amorphous Ru<sub>50</sub>Ta<sub>50</sub> (a-Ru<sub>50</sub>Ta<sub>50</sub>), melted and then quenched; PBEsol (remark: a learned potential made the glass); typical distance from Ru to the nearest Ru 2.69 Å; typical distance from Ru to the nearest Ta 2.54 Å; typical distance from Ta to the nearest Ta 2.87 Å